Calculated properties

tetragonal Mg6In2N (space group P4/mmm, #123) was studied in PBEsol, where its ΔHf equals -0.28 eV atom⁻¹.
tetragonal W5NbAl2 (space group P-4m2, #115) was studied in HSE06, where its ΔHf equals -0.12 eV atom⁻¹.
Within PET-OMat-S (machine-learned potential), tetragonal CoCuAl2 (space group P4/mmm, #123) is found to have a ΔHf of -0.39 eV atom⁻¹.
orthorhombic Rb4Au4Se2TeS (space group Imm2, #44) was studied in LDA, where its ΔHf equals -0.68 eV atom⁻¹.